hexagonal niobium sulfide (NbS) in P$\bar{6}$m2 was studied in DFT (PBEsol), where its density of states N(E) averaged over approximately E$_{F}$ ± 0.2 eV equals 0.595 states/eV per atom, its mean magnitude of the group velocity on the Fermi surface equals 5.868 10⁵ m/s, its arithmetic mean of the Voigt and Reuss shear moduli equals 108.1 GPa, its Hill-averaged Young's modulus equals 274.6 GPa, its single-crystal elastic constant C11 equals 303.3 GPa and its single-crystal elastic constant C12 equals 123.2 GPa.

hexagonal intermetallic Ti$_{2}$CuAg$_{3}$ in P$\bar{6}$m2 ((11$\bar{2}$0) biaxial strain, ε$_{∥}$ = +1.5%, ε$_{⊥}$ = 0) was studied in EAM (force field), where its ΔE vs. the undeformed cell equals 6.075 meV per atom and its ⟨σ$_{∥}$⟩ (tension positive) equals 3.679 GPa.

Within r2SCAN meta-GGA, hexagonal zirconium platinum aluminum silicide (Zr$_{3}$PtAl$_{3}$Si$_{2}$) in P$\bar{6}$2m is found to have a density of states N(E) averaged over approximately E$_{F}$ ± 0.2 eV of 0.785 states/eV per atom.

cubic nickel manganese germanide (Ni$_{4}$MnGe$_{3}$) in Im$\bar{3}$m was studied in DFT (PBEsol) (remark: not the ground state), where its single-crystal elastic constant C44 equals 73.22 GPa, its largest atomic spin magnetic moment equals 3.337 μ_B and its ν$_{VRH}$ equals 0.401.